Computed values

We ran DFT (r2SCAN) on a neutral Mn-on-Ni antisite defect (site 3 of 3) in Mn2Fe3Ni5 [P2/m] (30-atom supercell, elemental reference states) (remark: doubtful: it includes the strain energy of another functional's geometry) and found that its ΔEf is 1.59 eV.
We ran DFT (PBEsol) on Ga-site Si in La2Au4GaGe3 [P-4m2] (on 1 of 4 sublattice sites) and found that its DOS near EF (about ±0.4 eV) is 0.366 states/eV per atom.
When Ta-site Sb (site 4 of 4) in a sheet of Ta4WSe10 (on 1 of 8 sublattice sites) is calculated with DFT (r2SCAN), the DOS near EF (about ±0.4 eV) is 0.381 states/eV per atom.
When Cd-site Au in CdGe2O5 [P-1] (on 1 of 4 sublattice sites) is calculated with SevenNet-l3i5 (machine-learned potential), the ΔE_sub is 3.45 eV.
We ran DFT (PBEsol) on a Cu2SiS3(100) slab [Cmc21] (10.8 Å thick) and found that its IP is 5.17 eV.
When a neutral Sb-on-In antisite defect (site 3 of 5) in In5Ga2As2Sb5 [R3m] (calculated in a cell of 42 atoms) is calculated with DFT (LDA), the DOS near EF (about ±0.4 eV) is 0.124 states/eV per atom.
When In-site Al (site 2 of 5) in In5GaSe6 [P3m1] (on 1 of 20 sublattice sites) is calculated with BEEF-vdW, the calculated widest gap in the density of states around EF is 0.471 eV and the calculated gap between the highest occupied and lowest unoccupied levels is 0.471 eV.
When the (11-20) surface of In5Te2SeS2 [R-3m] (6.2 Å film) is calculated with hybrid DFT (HSE06) (remark: doubtful: it includes the strain energy of another functional's geometry), the specific surface energy is 0.20 J m⁻².
When the (101) surface of ThAsS [P4/nmm] (10.7 Å film) is calculated with DFT (r2SCAN) (remark: doubtful), the DOS near EF (about ±0.2 eV) is 0.261 states/eV per atom.
We ran PET-OMat-S (machine-learned potential) on Au6Cu5In [P2/m] and found that its G_VRH is 18.67 GPa, its E_VRH is 53.38 GPa, its VRH Poisson's ratio is 0.430, its vL (polycrystal) is 3.267 km/s, its polycrystalline transverse sound velocity is 1.147 km/s and its Debye temperature from elastic wave velocities is 154.9 K.
We ran DFT (PBEsol) on Ir-site Co in Ca3Ir4Si4 [I-42m] (on 1 of 12 sublattice sites) and found that its DOS near EF (about ±0.4 eV) is 0.402 states/eV per atom.
When a 2D sheet of TaWReS6 [Cm] (1 layer thick) is calculated with r2SCAN+D3(BJ), the calculated minimum direct energy gap is 1.474 eV.